Calculated properties

The reaction Si-O + H2S → Si-SH + H-O of one molecule with one Si-O bond in Si27C18O45H54 supercell representing low-k OSG (SiCOH) with 2 terminal methyls per 3 Si (in the cleavage product of an individual 1.63 Å Si–O bond chosen for a low-lying transition state, target Si bearing 4 O, departing O shared by 2 Si, bridging angle 126°) was studied in r2SCAN+rVV10 (remark: the glass is a bond-switching model), where its Bader charge of the attacked Si equals 3.13 e, its Bader charge of the leaving O equals -1.46 e, its Bader charge of the molecule's S equals -0.69 e and its Bader charge of the transferred H equals 0.64 e.
In-doped, O-deficient anatase TiO2 (2 In_Ti + 1 V_O in 24 f.u.) (most stable arrangement identified, unstressed, Pmm2 (No. 25)) was studied in HSE06 on r2SCAN+rVV10 geometries (remark: not checked against measurements), where its computed band gap equals 3.70 eV.
interstitial N at the Σ5 (210)[001] symmetric tilt grain boundary in CsCl-type NiAl (5.45 solute atoms per nm²) was studied in DFT (r2SCAN) (remark: the solute changed the boundary's structure), where its shortest N-Al distance equals 1.87 Å, its shortest N-Ni distance equals 2.02 Å, its Bader charge of the N solute equals -2.40 e and its expansion normal to the boundary, relative to the clean one equals 0.17 Å.
a perovskite-type SrTiO3/LaAlO3 superlattice with (001) interfaces (3/1 cation monolayers per period, no external stress, P4bm phase, a ≤ b in pseudocubic notation) was studied in r2SCAN+rVV10 (remark: not checked against measurements; omits the quantum motion that keeps real SrTiO3 non-polar), where its mean polar displacement of Ti along a equals 0.000 Å, its mean polar displacement of Ti along b equals 0.000 Å, its mean polar displacement of Ti along c equals 0.073 Å and its ionic polarization from formal charges equals 6.4 μC/cm².
Within CCSD(T)//ωB97X-D3(BJ), the gas-phase dissociative electron attachment e⁻ + GeMe2(NH2)2 → GeMe(NH2)2⁻ + CH3 (remark: not checked against measurements) is found to have a thermochemical threshold energy at 0 K of 1.96 eV.
The etch step Br2(g) → Br (on 1 Hf) + Br (on 2 Hf and 1 O) (Br2 breaking its Br-Br bond) on bare amorphous HfO2 (1.19 nm² cell) was studied in rev-vdW-DF2//r2SCAN+rVV10 (remark: not checked against measurements; one patch of a glass that a learned potential made), where its reaction energy (from the separated reactants to the product) equals -0.84 eV.
MoOCl4 adsorbed on a full inhibitor layer of bis(dimethylamino)dimethylsilane (bound by SiMe2(NMe2)2 + H* → SiC4H12N* + C2H7N; 1.8 per nm²), less one molecule per cell, on amorphous Al2O3 with 7.2 OH per nm² (1.11 nm² cell) was studied in transition-state theory on r2SCAN+rVV10 (remark: not checked against measurements; one patch of a glass that a learned potential made; the slab has a lower form; with estimated vibrations), where its Arrhenius activation energy of molecular desorption (400 °C) equals 1.03 eV, its log10 of the prefactor of molecular desorption in s⁻¹ (400 °C) equals 17.6, its log10 of the rate constant of molecular desorption in s⁻¹ (250 °C) equals 7.7, its log10 of the rate constant of molecular desorption in s⁻¹ (400 °C) equals 9.9 and its log10 of the rate constant of molecular desorption in s⁻¹ (550 °C) equals 11.3.
Within PBE0-D3(BJ), the gas-phase reaction SeH(NCO) → Se + HNCO is found to have a magnitude of the transition state's imaginary frequency of 1307 cm-1, a Se-H distance in the transition state (breaking bond) of 1.649 Å, a Se-N distance in the transition state (breaking bond) of 2.023 Å and a N-H distance in the transition state (forming bond) of 1.270 Å.
outward O diffusion at Pd(100) (O_sub → O_ads at 1.6 atoms nm⁻², minimum-energy sites, subsurface site taken within the first 2.15 Å) was studied in r2SCAN+rVV10 + harmonic transition-state theory on rescaled rev-vdW-DF2 geometries and vibrations, where its log10 of the rate constant in s⁻¹ (200 °C) equals 12.4, its log10 of the rate constant in s⁻¹ (300 °C) equals 12.5 and its log10 of the rate constant in s⁻¹ (400 °C) equals 12.6.
Within harmonic transition-state theory on r2SCAN+rVV10//rev-vdW-DF2, the reaction Cl2* → 2 Cl* on Si-terminated CoSi2(111) (remark: the same calculation in rev-vdW-DF2 missed its lab check on barriers; no saddle, as the path falls straight to the products; a reactant or product has no intact minimum) is found to have a log10 of the backward rate constant in s⁻¹ (300 °C, per site at unit coverages) of -18.2.
Within r2SCAN + harmonic transition-state theory, an O vacancy near the interface of a SiO2 layer on the polar faces of GaN (0.7 Å into the amorphous SiO2 from interface 1, the Ga face, (0001), of GaN against SiO2, total charge +2, reaction: H in the O vacancy + H on a nearby anion → the vacancy + H2) (remark: one path at one site in one model; the reactants have a lower arrangement; only H's modes are counted; no tunnelling; not checked against measurements) is found to have a kinetic isotope effect on the forward rate, hydrogen over deuterium (at 125 °C) of 3.9 and a kinetic isotope effect on the forward rate, hydrogen over deuterium (at 400 °C) of 2.4.
Within optB88-vdW//rev-vdW-DF2, the reaction SiCl2F* → SiCl2* + F* on Ni/Si-terminated NiSi(111) (remark: the same calculation in rev-vdW-DF2 missed its lab check) is found to have an activation barrier from the adsorbed reactant of 0.72 eV.
Within ωB97M-V//ωB97X-D3(BJ), gaseous SnCl2(CO) (name: carbonyldichlorotin) is found to have a Sn 5p share of the extra electron's orbital in the fragmented anion of 88 %, a Cl 3p share of the extra electron's orbital in the fragmented anion of 10 % and a root-mean-square radius of the extra electron's orbital in the fragmented anion of 2.1 Å.
Within HSE06 on r2SCAN geometries, an O atom (bonded to 4 In; 3.61 Å from the defect) at an O vacancy (charge 0; the missing O was bonded to 2 In and 1 Ga; nearest metals Ga at 1.7 Å, In at 1.9 Å, In at 2.0 Å, Ga at 3.7 Å and In at 3.7 Å) in amorphous indium gallium oxide with an atomic In:Ga ratio of 1:1 (remark: such values missed their lab check; a learned potential made the glass; the structure isn't a minimum in HSE06) is found to have a quadrupole coupling C_Q of ¹⁷O of -3.44 MHz.
Within harmonic transition-state theory on r2SCAN+rVV10//rev-vdW-DF2, the reaction between adsorbed cyclopentadienyl and an adsorbed oxygen atom on iridium (111) giving cyclo[CCHCHCHCH] and OH (both adsorbed) (remark: the same calculation in rev-vdW-DF2 missed its lab check on barriers) is found to have a log10 of the forward rate constant in s⁻¹ (200 °C, per site at unit coverages) of -4.5, a log10 of the forward rate constant in s⁻¹ (300 °C, per site at unit coverages) of -1.3, a log10 of the forward rate constant in s⁻¹ (400 °C, per site at unit coverages) of 0.9 and a log10 of the backward rate constant in s⁻¹ (300 °C, per site at unit coverages) of 5.5.
The reaction CH3* + H* → CH4(g) (recombinative desorption) at the two atoms of one dimer (Si-CH3 and Ge-H) on otherwise bare Si(001)-(2×1) (cell cross-section 2.36 nm² parallel to the surface) was studied in transition-state theory on rev-vdW-DF2//r2SCAN+rVV10 (remark: r2SCAN+rVV10 missed its lab check on barriers; a higher saddle may lie on the way; other bonds change too; the surface rearranged as it relaxed), where its log10 of the rate constant of crossing the barrier in s⁻¹ (400 °C) equals -1.9, its log10 of the rate constant of crossing the barrier in s⁻¹ (600 °C) equals 1.7, its log10 of the rate constant of crossing the barrier in s⁻¹ (800 °C) equals 3.9 and its log10 of the rate constant of crossing the barrier in s⁻¹ (1000 °C) equals 5.5.